Computed values

underdense amorphous InGaZnO4 of density 5.24 g/cm³, O atom (neighbours Zn at 1.83 Å (which has 4 O), Zn at 1.95 Å (4 O), In at 2.13 Å (5 O); 2.4 Å from the defect) at interstitial H (charge -1; as H on metal; nearest metals In at 1.8 Å, In at 1.9 Å, Zn at 2.8 Å, Zn at 3.0 Å and Zn at 3.3 Å); r2SCAN meta-GGA (remark: not checked against measurements; a learned potential made the glass; usually not the lowest form at this charge; includes a lasting rearrangement of the glass; without the cell's charged background, about 0.2 eV higher per unit of positive charge; with the core hole its sign may differ); O 1s binding energy shift in the initial-state approximation, relative to the O mean in the pristine film: -0.82 eV; O 1s binding energy shift without final-state effects, relative to the same atom in the absence of the defect: -0.51 eV
P42/nmc tetragonal HfO2 containing 6.25% lanthanum and 6.25% tantalum on the metal sites, coherent with the (001) plane of the polar phase at -2% biaxial strain, in its own most stable orientation, one SQS supercell (Hf28La2Ta2O64); DFT (PBEsol) (remark: not checked against measurements; the tetragonal cell is distorted, and is tetragonal only on average); average high-frequency dielectric constant ε_∞: 5.12
Si segregant at the Σ3 (112)[1-10] STGB in bcc W, 1 solute atom per 0.74 nm²; r2SCAN meta-GGA (remark: not checked against measurements); FS segregation energy with the solute in its most stable site on either fracture surface, substitutional site in bulk W as zero (negative = bound): -2.21 eV
BH3 adsorbed on the clean C54 TiSi2(001) surface, non-dissociative adsorption, θ = 0.64 nm⁻²; r2SCAN+rVV10 (remark: not checked against measurements; the thin slab distorts; counts from the monomer, though the vapour can be largely dimers; the surface is metastable, as it has a lower form; a bond of the surface opens); energy of adsorption, negative when adsorption is favorable: -2.29 eV
zinc-blende GaAs, arsenic monovacancy (V_As), charge +2, spin 1/2, about C3v symmetry, nucleus: Ga with 4 As at 2.45 to 2.49 Å, 3.84 Å from the atom with the most spin, mean of 6 alike; r2SCAN on HSE06 geometries (remark: this charge is never the stable one; the isotropic part lacks core polarization; in a test radical the isotropic part was over 25% off the all-electron value); ⁶⁹Ga isotropic hyperfine coupling: 31.7 MHz; axial hyperfine coupling constant b of ⁶⁹Ga (with A∥ = a + 2b): 1.73 MHz
oxygen vacancy near the a-Al2O3/a-InGaZnO4 interface, distance to interface 2 = 2.5 Å, in a-InGaZnO4, nearest neighbors 1 × Ga, 2 × In, 1 × Zn; HISS (remark: one site in one model; shallow levels aren't counted; a nearby site is lower; a lower state of another sort isn't counted; a lower structure may be missing); preferred charge state for a Fermi level at the valence band top of amorphous InGaZnO4: 2 e; defect charge state with the Fermi level at the conduction band edge of amorphous InGaZnO4: 0.00 e
gas-phase dissociation Zn(OH)(dmap)⁺ (rearranged) → Zn(OH) + dmap⁺ (rearranged), dmap: 1-dimethylamino-2-propoxo; ωB97M-V//ωB97X-D3(BJ) (remark: not checked against measurements); dissociation energy D_0: 1.04 eV
the gas-phase dissociative ionization e⁻ + AsF5 → AsF4 + F⁺ + 2 e⁻; ωB97M-V//ωB97X-D3(BJ) (remark: not checked against measurements); thermochemical reaction threshold ΔE(0 K): 21.63 eV
antipolar orthorhombic (Pbca) HfO2 with Ce on 12.5% of the cation sites, with the dopants filling adjacent cation planes in turn, normal to the polar phase's c axis, unstrained Hf28Ce4O64 supercell; r2SCAN+rVV10; volume per cation: 33.89 Å^3
a-In–Ga–Zn–O with cation ratio In:Ga:Zn = 1:1:2, Zn atom (bonded to 4 O; 3.61 Å from the defect) at interstitial H (charge +1; as a hydroxyl; nearest metals Ga at 2.3 Å, Zn at 2.4 Å, Zn at 2.5 Å, Zn at 2.6 Å and In at 3.1 Å); LAK on r2SCAN geometries (remark: such values missed their lab check; a learned potential made the glass); ⁶⁷Zn NMR quadrupolar coupling parameter C_Q: 15.9 MHz
CH3 adsorbed on bare α-Al2O3(0001), coverage 0.73 per nm², intact; ωB97M-V//r2SCAN+rVV10 (remark: not checked against measurements); energy of adsorption, negative when adsorption is favorable: -0.57 eV
Ru(C2H4)Cl(CO)3(a) → RuCl(CO)3(a) + C2H4(a) at the Al-terminated RuAl(100) surface; RPBE//rev-vdW-DF2 (remark: further bonds break past the saddle); activation barrier relative to the adsorbed reactant: 0.54 eV
α-cristobalite SiO2(101) with 4.9 single silanols per nm², C atom (in C3H9Si; bonded to 3 H and Si; one of 3 alike) of the adsorbed product of the step O-H* + SiMe3Cl → O-SiMe3* + HCl, coverage 0.61 per nm²; r2SCAN ΔSCF on r2SCAN+rVV10 geometries (remark: not checked against measurements; the product may have lower forms); C 1s photoelectron line shift in binding energy, with C coordinated to 3 H and one Si in TMCS vapor set to zero: -0.56 eV; initial-state part of the C 1s shift (relative to C bonded to 3 H and Si in gaseous SiMe3Cl): 0.04 eV; final-state (screening) part of the C 1s shift (relative to C bonded to 3 H and Si in gaseous SiMe3Cl): -0.60 eV
all-amorphous Al2O3-on-SiO2 stack, O atom (bonded to 1 Si at 1.69 Å and 2 Al at 1.76 to 1.91 Å; 2.5 Å from the defect's centre; 1.0 Å into the amorphous Al2O3 from the interface) at an O vacancy with added H (charge +1; 0.3 Å into the amorphous Al2O3 from the interface) in a stack; r2SCAN ΔSCF on HSE06 geometries (remark: atoms' shifts narrowly missed their lab check; one small model of the interface; includes a wider rearrangement of the stack); O 1s chemical shift relative to the same atom in the absence of the defect: 1.12 eV
amorphous ternary oxide containing indium and gallium in a mole ratio of 3 to 1, In atom (neighbours O at 2.03, 2.09, 2.10, 2.15 and 2.24 Å; nearest metal In at 3.21 Å; 5.12 Å from the defect) at an O vacancy (charge +1; the missing O was bonded to 4 In; nearest metals In at 2.0 Å, In at 2.3 Å, In at 2.6 Å, In at 3.4 Å and In at 3.9 Å); LAK on r2SCAN geometries (remark: not checked against measurements; a learned potential made the glass; it may ionize in a larger cell; the isotropic part lacks core polarization; this form is never the stable one in HSE06); ¹¹⁵In isotropic hyperfine coupling constant: 92.0 MHz; ¹¹⁵In A-tensor principal value (smallest by absolute value): 90.0 MHz; principal value of A(¹¹⁵In) with the second-largest magnitude: 90.0 MHz; ¹¹⁵In hyperfine coupling tensor principal component (largest in magnitude): 98.0 MHz
molybdenite (MoS2) in No. 194, substitutional magnesium impurity at the molybdenum site (Mg_Mo); r2SCAN+rVV10 with HSE06 band edges; zero-phonon line for hole capture in charge state -2: 0.92 eV; Franck-Condon shift d_FC for capture of a hole by a center of charge -2: 0.03 eV; PL band width W(300 K) for hole capture by the -2 state: 0.10 eV
Cu in No. 225, substitutional ruthenium impurity (Ru_Cu), 108 atoms in the defect-free supercell; r2SCAN meta-GGA; Ru site moment, m(Ru): 0.00 μB
EtSH adsorbed on amorphous HfO2 with 6.7 F per nm², non-dissociative adsorption, θ = 0.84 nm⁻²; r2SCAN+rVV10 (remark: not checked against measurements; one small patch, and a learned potential made the glass; the surface is metastable, as it has a lower form); energy of adsorption, negative when adsorption is favorable: -1.18 eV
the gas-phase dissociation TiH3⁻ → TiH2⁻ + H; ωB97M-V//ωB97X-D3(BJ) (remark: not checked against measurements; a ground state's spin is unsure); dissociation energy D_0: 3.19 eV
a single Ru adatom on one layer of pseudomorphic Pt on Ru(0001); RPBE (remark: the same calculation in r2SCAN+rVV10 missed its lab check on metal adatoms; the added element's arrangement is assumed); adatom binding energy relative to the free atom (negative = bound): -3.127 eV
gas-phase reaction Sb(NEt2)3 → Sb(NEt2)2 + NEt2; a collision-limit estimate on PBE0-D3(BJ) (remark: not checked against measurements); upper bound on log10(k∞/s⁻¹) at 200 °C: -2.6; upper bound on log10(k∞/s⁻¹) at 300 °C: 1.5; upper bound on log10(k∞/s⁻¹) at 400 °C: 4.4
free pair of neutral ruthenium and rhodium atoms, ΔE = E_pair − ΣE_atom, lowest electronic state identified; scalar-relativistic r2SCAN (remark: not checked against measurements); interatomic potential at 1.3 Å: 38.86 eV; interatomic potential at 1.4 Å: 22.00 eV; interatomic potential at 1.5 Å: 11.92 eV; interatomic potential at 1.6 Å: 5.790 eV; interatomic potential at 1.8 Å: -0.284 eV; interatomic potential at 2 Å: -2.412 eV
free pair of neutral oxygen and fluorine atoms, ΔE = E_pair − ΣE_atom, lowest electronic state identified; scalar-relativistic PBE0 (remark: not checked against measurements); interatomic potential at 0.3 Å: 769.8 eV; interatomic potential at 0.35 Å: 534.0 eV; interatomic potential at 0.4 Å: 373.7 eV; interatomic potential at 0.45 Å: 263.8 eV; interatomic potential at 0.5 Å: 186.7 eV; interatomic potential at 0.6 Å: 94.27 eV
Y,Ga-codoped polar orthorhombic (Pca2_1) ZrO2 with Y on 3.12% and Ga on 3.12% of the cation sites and compensating vacancies on 1.56% of the O sites, stress-free, single Zr30YGaO63 special quasirandom structure, lowest-barrier path found without constraints for polarization reversal in 32 formula units; r2SCAN meta-GGA (remark: not checked against measurements; its saddle is one of uniform reversal); ΔE_sw (switching barrier): 22.9 meV per formula unit